With LAK, we obtain for Ge2TiSiO8 [Pmmm] (remark: doubtful: it includes the strain energy of another functional's geometry) a mixing energy relative to GeSiO4 and GeTiO4 in the Pmmm structure of 15.14 meV/atom.